First-principles data

With r2SCAN, we obtain for Ga3Al2P4Sb (R3m) a formation enthalpy of -0.5 eV per atom.